Calculated properties

Crystal, Symmetry, Functional, Permittivity at 633 nm (ε1), Permittivity at 633 nm (ε2)
VCr4Al, F-43m, r²SCAN, -1.2, 41
Sr2Pd9Sn4, P-3m1, r²SCAN, -6.9, 9.1
Mn3Ni4Zn, "R-3m, rhombohedral", r²SCAN, -3.1, 14
Hg3ZnSe4, I-42m, r²SCAN+rVV10, 10, 3.9